[PBEsol+DMFT] Mn-Co compound MnCo3 (space group R-3m, #166), (0001) face, 9.9 Å thin film: largest lasting moment of a d shell in the paramagnet = 3.032 μB, largest instantaneous moment of a d shell = 3.348 μB
[HSE06] A15 Mo3Sn (space group Pm-3n), Ga substituting for Mo, 1 in 24: substitution energy = 1.11 eV
[HISS] delafossite CuAlO2 (space group R-3m), As substituting for O, 1 in 14 (remark: doubtful: the run may have ended in a false, metastable or unconverged electronic or spin state): calculated widest gap near the Fermi level = 2.009 eV, calculated gap between filled and empty levels = 0.000 eV, largest spin moment on one atom = 0.260 μB
[HISS] zirconium gallium boride Zr2GaB (space group R-3m, #166): calculated band gap = 0.00 eV